| Compound | Symmetry | Case | Functional | Remark | Result |
|---|---|---|---|---|---|
| FeNi2O4 | Fd-3m | under biaxial strain of +1.5% in the (001) plane, other dimensions fixed | GGA-PBE | doubtful | N(E) within ~0.4 eV of EF 0.846 states/eV per atom; E_strained − E_unstrained 5.166 meV atom⁻¹; average in-plane stress (σxx + σyy)/2 (tensile > 0) 6.088 GPa |
| WTi3Se5TeS2 | P3m1 | +3% shear deformation between [1-100] and [0001] | rVV10 | - | N(E) within ~0.4 eV of EF 0.400 states/eV per atom |